{"formula": "SrAg₂Ge₂", "sg": "I4/mmm", "xc": "r2SCAN", "formation energy from the elements [eV per atom]": -0.4}
{"formula": "CsNaCrO₄", "sg": "P3", "xc": "r2SCAN", "formation energy from the elements [eV per atom]": -2.1}
{"formula": "Mg₂Sc₃SbO₉", "sg": "P3", "xc": "r2SCAN", "formation energy from the elements [eV per atom]": -3.1}
{"formula": "kesterite-type Cu₂MgSnS₄", "xc": "r2SCAN", "formation energy from the elements [eV per atom]": -0.7}
{"formula": "Bi₂HgTiO₆", "sg": "R3", "xc": "HSE06", "formation energy from the elements [eV per atom]": -1.5}
{"formula": "TiC", "sg": "P6₃/mmc", "xc": "r2SCAN", "formation energy from the elements [eV per atom]": -0.9, "measured": "TiC (cubic face-centered, Fm-3m): formation enthalpy = -43.9 kcal/mol, or -0.952 eV/atom"}
{"formula": "Bi₄NiCoO₈", "sg": "P-1", "xc": "r²SCAN+U", "formation energy from the elements [eV per atom]": -1.3}
{"formula": "TlSrTaO₄", "sg": "Cmcm", "xc": "HSE06", "formation energy from the elements [eV per atom]": -2.5}
{"formula": "MnFeAs", "sg": "P-62m", "xc": "PBE", "formation energy from the elements [eV per atom]": -0.2}
{"formula": "SrAgO₂", "sg": "P4/mmm", "xc": "r²SCANh", "formation energy from the elements [eV per atom]": -1.6}
{"formula": "Ti₆P₂N", "sg": "C2/m", "xc": "r2SCAN", "formation energy from the elements [eV per atom]": -1.2}
{"formula": "RbCrBr₃", "sg": "P6₃/mmc", "xc": "PBE", "formation energy from the elements [eV per atom]": -1.1}